{"compound": "GaNiSn", "space_group": "F-43m, cubic", "system": "Ge_{Ga}, 1 of 8 replaced", "method": "DFT-LDA", "DOS within ~0.4 eV of EF [states/eV per atom]": 0.364}
{"compound": "InSnZr2", "space_group": "P4/mmm, tetragonal", "system": "neutral Sn_{In}, 32-atom supercell", "method": "DFT (PBEsol)", "DOS within ~0.4 eV of EF [states/eV per atom]": 0.555}
{"compound": "CrIrO8Sc2", "space_group": "Cmmm, orthorhombic", "method": "DFT (PBEsol)", "DOS within ~0.4 eV of EF [states/eV per atom]": 0.450, "spin polarization P close to the Fermi level [%]": 21.62, "max. atomic spin moment ms [μ_B]": 1.223}
{"compound": "Co2Ni3Pt", "space_group": "C2/m, monoclinic", "method": "optPBE-vdW", "DOS within ~0.4 eV of EF [states/eV per atom]": 1.256, "spin polarization P close to the Fermi level [%]": -60.88, "max. atomic spin moment ms [μ_B]": 1.787}
{"compound": "Sc7Si2Te2", "space_group": "Imm2, orthorhombic", "system": "Br_{Te} (7-fold site), 1 of 6 replaced", "method": "hybrid DFT (HSE06)", "DOS within ~0.4 eV of EF [states/eV per atom]": 0.601}
{"compound": "AgAu6In3", "space_group": "P21/m, monoclinic", "method": "optB86b-vdW", "DOS within ~0.4 eV of EF [states/eV per atom]": 0.299}
{"compound": "PtCu3", "space_group": "Pm-3m", "system": "Cd substituting for Cu, 1 in 24", "method": "HISS", "DOS within ~0.4 eV of EF [states/eV per atom]": 0.193}
{"compound": "As4Ca2MgPd3", "space_group": "P-4m2, tetragonal", "system": "Pt_{Pd} (4-fold site), 1 of 12 replaced", "method": "hybrid DFT (HSE06)", "DOS within ~0.4 eV of EF [states/eV per atom]": 0.299}
{"compound": "Ag2AuRh", "space_group": "Cmmm, orthorhombic", "method": "AM05", "DOS within ~0.4 eV of EF [states/eV per atom]": 0.837, "spin polarization P close to the Fermi level [%]": -18.53, "max. atomic spin moment ms [μ_B]": 0.517}
{"compound": "Al8EuFe4", "space_group": "I4/mmm, tetragonal", "system": "neutral V_{Fe}, 26-atom supercell", "method": "DFT (PBEsol)", "DOS within ~0.4 eV of EF [states/eV per atom]": 1.063, "spin polarization P close to the Fermi level [%]": 25.75, "total spin magnetic moment of the cell [μ_B]": 21.84, "max. atomic spin moment ms [μ_B]": 6.554}
{"compound": "SbSc3Se2", "space_group": "C2/c, monoclinic", "system": "Te_{Se} (site 1 of 2), 1 of 12 replaced", "method": "r2SCAN-L", "DOS within ~0.4 eV of EF [states/eV per atom]": 0.595}
{"compound": "Ni3ZnSi2", "space_group": "P6/mmm", "system": "Pd substituting for Ni, 1 in 18", "method": "DFT (PBEsol)", "DOS within ~0.4 eV of EF [states/eV per atom]": 0.417}
{"compound": "InPt2Sc2", "space_group": "P4/mbm, tetragonal", "system": "neutral V_{Pt}, 30-atom supercell", "method": "HISS", "DOS within ~0.4 eV of EF [states/eV per atom]": 0.458}
{"compound": "CSiTi2 MAX phase", "system": "Sn_{Si}, 1 of 8 replaced", "method": "hybrid DFT (HSE06)", "DOS within ~0.4 eV of EF [states/eV per atom]": 0.304}
{"compound": "hR24-WB3", "space_group": "R-3m", "method": "DFT (r2SCAN)", "DOS within ~0.4 eV of EF [states/eV per atom]": 0.101}
{"compound": "C3HfNbV", "space_group": "P3m1, trigonal", "method": "r2SCAN+SOC", "DOS within ~0.4 eV of EF [states/eV per atom]": 0.316}
{"compound": "α-P2W", "system": "N_{P} (6-fold site), 1 of 24 replaced", "method": "HSE03", "DOS within ~0.4 eV of EF [states/eV per atom]": 0.244}
{"compound": "AuCTi3", "space_group": "Cmcm, orthorhombic", "method": "hybrid DFT (HSE06)", "DOS within ~0.4 eV of EF [states/eV per atom]": 0.479}
{"compound": "C2PtTi3", "space_group": "P63/mmc, hexagonal", "method": "HSEsol", "DOS within ~0.4 eV of EF [states/eV per atom]": 0.405}
{"compound": "Au4RuSc5", "space_group": "P4/mmm, tetragonal", "system": "Lu_{Sc} (site 1 of 3), dopant: Lu, 20%", "method": "WC", "DOS within ~0.4 eV of EF [states/eV per atom]": 0.669}
{"compound": "C2MgZr3", "space_group": "P63/mmc, hexagonal", "system": "B_{C}, 1 of 12 replaced", "method": "hybrid DFT (HSE06)", "DOS within ~0.4 eV of EF [states/eV per atom]": 0.426}
{"compound": "ordered Hf0.25Zr0.5Ti0.25Se2", "space_group": "P3m1, trigonal", "system": "In_{Zr} (site 1 of 2), 1 of 8 replaced", "method": "rVV10", "DOS within ~0.4 eV of EF [states/eV per atom]": 0.260}
{"compound": "Ca2MoO6Sc", "space_group": "C2/m, monoclinic", "system": "Ta_{Mo}, 1 of 4 replaced", "method": "hybrid DFT (HSE06)", "DOS within ~0.4 eV of EF [states/eV per atom]": 0.003, "total spin magnetic moment of the cell [μ_B]": 3, "max. atomic spin moment ms [μ_B]": 0.597}
{"compound": "Fe3Ge", "space_group": "Pm-3m", "system": "Bi substituting for Fe, 16.7% Bi", "method": "DFT (r2SCAN)", "DOS within ~0.4 eV of EF [states/eV per atom]": 0.617, "spin polarization P close to the Fermi level [%]": -50.74, "total spin magnetic moment of the cell [μ_B]": 13.08, "max. atomic spin moment ms [μ_B]": 2.938}